Calculated properties

We ran DD-PBE0 on HSE06 geometries on a V$_{O}$-V$_{O}$ pair in ferroelectric orthorhombic hafnia (charge -1, spin 1/2, on the O site with 4 Hf at a mean 2.18 Å and the O site with 4 Hf at a mean 2.18 Å, about C1 symmetry, nucleus: Hf with 5 O at 2.10 to 2.23 Å, with the most spin) (remark: hardly checked against measurements for such a metal; this charge is never the stable one; the electron may be partly the host's own; the orbital term is left out, and may be large; the isotropic part lacks core polarization) and found that its ¹⁷⁷Hf Fermi contact hyperfine interaction is -19.4 MHz and its ¹⁷⁷Hf dipolar HFC A$_{dip}$ (A∥ = A$_{iso}$ + 2A_dip) is -6.36 MHz.